Computed values

formula; system; functional; remark; result
H-transfer step from adsorbed CH₃C(O)₂CHC(CH₃)O to the Ru(101̄1) surface, CH₃C(O)₂CHC(CH₃)O* → CH₃C(O)₂CHC(CH₂)O* + H*; -; r2SCAN+rVV10//rev-vdW-DF2; the same calculation in rev-vdW-DF2 missed its lab check; activation energy from the adsorbed reactant 0.28 eV
splitting of chemisorbed CHNH into adsorbed HCN and a hydrogen adatom on Al-terminated RuAl(100); -; RPBE//rev-vdW-DF2; a much lower path may exist; activation energy from the adsorbed reactant 1.83 eV
H-transfer step from adsorbed CHNH to the Mo(111) surface, CHNH* → CNH* + H*; -; r2SCAN+rVV10//rev-vdW-DF2; the same calculation in rev-vdW-DF2 missed its lab check; activation energy from the adsorbed reactant 0.32 eV
reaction SiH3Cl* → SiH3* + Cl* on Si-terminated ZrSi2(021) (axes c < a < b); -; optB88-vdW//rev-vdW-DF2; "the same calculation in rev-vdW-DF2 missed its lab check; DFT didn't follow the whole path"; "activation energy from the adsorbed reactant 0.17 eV; transition-state energy referenced to the vapor-phase reactant -0.35 eV"
reaction Rh(acac)(CO)2* → Rh(CH3C(O)CHC(CH2)O)(CO)2* + H* on Rh(111) precovered with 10.2 Si per nm²; 1.57 nm² cell, acac: acetylacetonate; RPBE//rev-vdW-DF2; -; "activation energy from the adsorbed reactant 1.15 eV; transition-state energy referenced to the vapor-phase reactant -0.43 eV"
reaction Mo(NH)* → Mo* + NH* on Mo/N-terminated β-Mo2N(001); -; optB88-vdW//rev-vdW-DF2; "the same calculation in rev-vdW-DF2 missed its lab check; the program warned about an electronic state; the saddle has no imaginary mode on a rigid slab; the barrier may be too low, as DFT didn't follow the whole path"; activation energy from the adsorbed reactant 0.88 eV
*CH₂C → *CHC + *H on the Al/Rh-terminated RhAl(110) facet; -; r2SCAN+rVV10//rev-vdW-DF2; the same calculation in rev-vdW-DF2 missed its lab check; activation energy from the adsorbed reactant 0.86 eV
splitting of surface-bound MoOCl₂ into surface-bound MoOCl and one chlorine adatom on the molybdenum/silicon-terminated (110) face of tetragonal MoSi₂; -; RPBE//rev-vdW-DF2; "the saddle has no imaginary mode on a rigid slab; the top lies below the separated reactants or products"; activation energy from the adsorbed reactant -0.05 eV
the reaction cyclo[C(C)CCHCHCH]* → CCHCHCHCC* on Al/Ni-terminated NiAl(110); -; RPBE//rev-vdW-DF2; -; activation energy from the adsorbed reactant 0.50 eV
the reaction SiFN(CH3)2* → SiN(CH3)2* + F* on Si-terminated IrSi(011) (axes b < a < c); -; rev-vdW-DF2; this method missed its lab check; activation energy from the adsorbed reactant 0.92 eV
reaction Ta(N(CH3)2)(NH)* → Ta(N(CH3)2)* + NH* on N-terminated ε-TaN(10-11); -; r2SCAN+rVV10//rev-vdW-DF2; "the same calculation in rev-vdW-DF2 missed its lab check; the saddle has no imaginary mode on a rigid slab"; activation energy from the adsorbed reactant 0.89 eV
reaction RuO₄* → RuO₃* + O* on Ru/Si-terminated CsCl-type RuSi(110); -; RPBE//rev-vdW-DF2; "the surface itself rearranges; a reactant or product has no intact minimum"; "activation energy from the adsorbed reactant 0.84 eV; transition-state energy referenced to the vapor-phase reactant -2.31 eV"
*CH₃N → *CH₂N + *H on the Al/Ir-terminated IrAl(110) facet; -; r2SCAN+rVV10//rev-vdW-DF2; the same calculation in rev-vdW-DF2 missed its lab check; activation energy from the adsorbed reactant 0.74 eV
reaction IrO(chd)* → Ir(chd)* + O* on Ir(211); chd: 1,3-cyclohexadiene; RPBE//rev-vdW-DF2; the saddle has no imaginary mode on a rigid slab; activation energy from the adsorbed reactant 0.41 eV
reaction tmm* → CH2C(CH)CH2* + H* on Al-terminated θ-CuAl2(001); tmm: trimethylenemethane; r2SCAN+rVV10//rev-vdW-DF2; "the same calculation in rev-vdW-DF2 missed its lab check; the surface itself rearranges"; activation energy from the adsorbed reactant 2.06 eV
splitting of chemisorbed CH₂CC into adsorbed CHCC and a hydrogen adatom on Si-terminated NbSi₂(101̄2); -; r2SCAN+rVV10//rev-vdW-DF2; the same calculation in rev-vdW-DF2 missed its lab check; activation energy from the adsorbed reactant 0.93 eV
splitting of chemisorbed SiH₃N(CH₃)₂ into adsorbed SiH₂N(CH₃)₂ and a hydrogen adatom on Si-terminated Mo₃Si(110); -; optB88-vdW//rev-vdW-DF2; "the same calculation in rev-vdW-DF2 missed its lab check; the top lies below the separated reactants or products"; "activation energy from the adsorbed reactant 0.13 eV; transition-state energy referenced to the vapor-phase reactant -1.96 eV"
reaction Ti(N(CH₃)₂)* → Ti* + N(CH₃)₂* on N/Ti-terminated TiN(100); -; optB88-vdW//rev-vdW-DF2; "the same calculation in rev-vdW-DF2 missed its lab check; an earlier saddle may be higher"; activation energy from the adsorbed reactant 1.32 eV
the reaction iPr-amd* → CH3CH(CH3)NCCH3* + CH3CH(CH3)N* on Ni/Si-terminated NiSi(111); iPr-amd: N,N'-diisopropylacetamidinate; r2SCAN+rVV10//rev-vdW-DF2; the same calculation in rev-vdW-DF2 missed its lab check; activation energy from the adsorbed reactant 0.49 eV
dissociation of adsorbed Al(CH₃)F into adsorbed AlF and CH₃ on the Al-terminated Al₃Ta(110) surface; -; r2SCAN+rVV10//rev-vdW-DF2; "the same calculation in rev-vdW-DF2 missed its lab check; the saddle has no imaginary mode on a rigid slab; the top lies below the separated reactants or products"; activation energy from the adsorbed reactant 1.01 eV
the reaction CH3N(CH2)CH2CN(CH)CH3* → CH3N(CH)CH2CN(CH)CH3* + H* on Al/Co-terminated CoAl(110); -; r2SCAN+rVV10//rev-vdW-DF2; "the same calculation in rev-vdW-DF2 missed its lab check; the slab's lower magnetic state isn't used"; activation energy from the adsorbed reactant 0.48 eV
loss of one F atom from adsorbed SiHF₃ to the surface, forming SiHF₂* and F*, on Si-terminated WSi₂(112) in the tetragonal phase; -; rev-vdW-DF2; this method missed its lab check; "activation energy from the adsorbed reactant 0.78 eV; transition-state energy referenced to the vapor-phase reactant 0.55 eV"